[DFT (r2SCAN)] Th3Gd2O9 (space group P-3m1): total magnetic moment per atom = 0.00 Bohr magnetons per atom
[DFT (PBE)] UTc2Sb (space group Fm-3m): total magnetic moment per atom = 0.30 Bohr magnetons per atom
[DFT (r2SCAN)] ZrNbC2 (space group I41/amd): total magnetic moment per atom = 0.00 Bohr magnetons per atom
[DFT (r2SCAN)] Ti2LiS4 (space group P-3m1): total magnetic moment per atom = 0.07 Bohr magnetons per atom
[r2SCAN+U] ReMnAc2O6 (space group Fm-3m): total magnetic moment per atom = 0.20 Bohr magnetons per atom
[DFT (r2SCAN)] Nb2Ag5KO8 (space group P-4): total magnetic moment per atom = 0.00 Bohr magnetons per atom
[DFT (r2SCAN)] Mn2BaKO5 (space group Immm): total magnetic moment per atom = 0.00 Bohr magnetons per atom
[r2SCAN+rVV10] Hf3Bi2Lu2S12 (space group C2/m): total magnetic moment per atom = 0.00 Bohr magnetons per atom
[r2SCAN+rVV10] Ac4BiO4Br (space group Cmmm): total magnetic moment per atom = 0.00 Bohr magnetons per atom
[r2SCAN+U] BaNiO2 (space group P21/m): total magnetic moment per atom = 0.50 Bohr magnetons per atom
[r2SCAN+rVV10] Bi5Mg7 (space group R-3m): total magnetic moment per atom = 0.00 Bohr magnetons per atom
[r2SCAN+U] VCsF4 (space group P4/mmm): total magnetic moment per atom = 0.00 Bohr magnetons per atom
[r2SCAN+U+rVV10] V5O4F2 (space group P-3m1) (remark: the magnetic order is undecided): total magnetic moment per atom = 0.00 Bohr magnetons per atom
[DFT (PBE)] ReMgSr2O6 (space group C2/m): total magnetic moment per atom = 0.10 Bohr magnetons per atom
[DFT (r2SCAN)] LiSbS2 (space group C2/c): total magnetic moment per atom = 0.00 Bohr magnetons per atom
[PBE0] Pd5Li4O12 (space group C2/c): total magnetic moment per atom = 0.00 Bohr magnetons per atom
[DFT (r2SCAN)] Rh4La3Ge4 (space group Immm): total magnetic moment per atom = 0.00 Bohr magnetons per atom
[r2SCAN+U] Na2UF6 (space group P-3) (remark: the magnetic order is undecided): total magnetic moment per atom = 0.00 Bohr magnetons per atom
[DFT (r2SCAN)] Ga3MnZr2 (space group P63/mmc): total magnetic moment per atom = 0.00 Bohr magnetons per atom
[DFT (r2SCAN)] Ba3Pt5Ga6 (space group P-62m): total magnetic moment per atom = 0.00 Bohr magnetons per atom
[rev-vdW-DF2] (C4H4N2)(C2I2) (space group C2/m): total magnetic moment per atom = 0.00 Bohr magnetons per atom
[DFT (r2SCAN)] Na2GeOsO6 (space group P21/c): total magnetic moment per atom = 0.20 Bohr magnetons per atom
[DFT (PBE)] cubic cesium manganese trichloride: total magnetic moment per atom = 0.00 Bohr magnetons per atom
[DFT (r2SCAN)] Bi3Y5 (space group P63/mcm) (remark: the magnetic order is undecided): total magnetic moment per atom = 0.16 Bohr magnetons per atom